Computed values

According to PBEsol ΔSCF on r2SCAN+rVV10 geometries, a surface Ni atom (bonded to 6 Al and 4 Ni, and to Al of the adsorbate; 0.2 Å below the adsorbate-free surface's top heavy atom) beside intact adsorbed AlMe2Cl on pristine NiAl(110) (surface coverage 1.08 nm⁻²) (remark: its lab check passed, but had no case like this) has a BE(Ni 2p3/2) relative to the Fermi edge with single-line experimental calibration of 852.93 eV and a Ni 2p3/2 core-level shift with respect to the substrate line of 0.06 eV. According to PBEsol ΔSCF on r2SCAN+rVV10 geometries, a surface Ni atom (bonded to 4 Si, and to Cl of the adsorbate; 0.1 Å above the adsorbate-free surface's top heavy atom) beside intact adsorbed Si2Cl6 on bare NiSi(010), in the setting Pnma, whose b is the shortest axis (coverage 0.89 per nm²) (remark: its lab check passed, but had no case like this; the thin slab distorts; the surface is metastable, as it has a lower form; its calibration, in a metal, may not carry over; at best metastable, as a reacted form is lower) has a BE(Ni 2p3/2) relative to the Fermi edge with single-line experimental calibration of 852.84 eV.